Computed values

CdSnSiO5 in C2/c, neutral Si vacancy, 48-atom cell | r²SCAN | net spin moment of the cell 2 μB | largest spin moment on one atom 0.385 μB
nickel hafnium germanide Ni2HfGe2 in I4/mmm, no. 139, (100) surface, slab thickness = 3.8 Å | GGA-PBEsol | surface energy 1.78 J/m2
NiPSe3 in C2/m, Ge substituting for P, 1 in 6 | HSE (remark: not the ground state) | theoretical widest gap near the Fermi level 1.262 eV | theoretical gap between filled and empty levels 0.000 eV | net spin moment of the cell 11 μB | largest spin moment on one atom 1.429 μB; vs lab value: undoped NiPSe3 (C2/m): optical gap 1.2 eV
indium telluride In3Te4 in R-3m, no. 166, Pd-for-In substitution (site 1 of 2), site fraction 1/12 | SOGGA | density of states within about 0.4 eV of the Fermi level 0.347 states/eV per atom
barium nickel oxide Ba3Ni2O6 in I4/mmm, no. 139 | r²SCAN | lattice constant a 3.900 Å | lattice constant c 21.59 Å
yttrium indium tin carbide Y4InSnC2 in P-6m2, no. 187, Si-for-In substitution, site fraction 1/4 | GGA-PBEsol | density of states within about 0.4 eV of the Fermi level 0.523 states/eV per atom
C3In2N3Ti8 in P-3m1, no. 164, W-for-Ti substitution (next to 6 C), W doping level: 3.12% | r²SCAN+SOC | density of states within about 0.4 eV of the Fermi level 0.350 states/eV per atom
Mo2Ge3 in C2/m, (001) surface, 8.0 Å film | HSE | work function 4.73 eV
magnesium chromium cobalt sulfide Mg2CrCo3S8 in R-3m, no. 166, Sn-for-Co substitution, site fraction 1/6 | HSE (remark: not the ground state) | theoretical widest gap near the Fermi level 0.910 eV | theoretical gap between filled and empty levels 0.000 eV | net spin moment of the cell 7 μB | largest spin moment on one atom 3.003 μB
CrRu2 in C2/m, (001) surface, 6.0 Å film | r²SCAN+SOC (remark: doubtful) | work function 4.77 eV
magnesium lanthanum tin oxide MgLa2SnO6 in R-3, no. 148, (11-20) surface, slab thickness = 11.4 Å | r²SCAN | surface energy 1.22 J/m2
ordered In0.2Al0.4Ga0.4Sb in Imm2, no. 44 | r²SCAN | hole mass (harmonic mean over directions) 0.120 m_e | median energy of the optical transitions 3.538 eV | energy of mixing from InAl4Sb5 and InGa4Sb5 in the Imm2 structure 3.201 meV/atom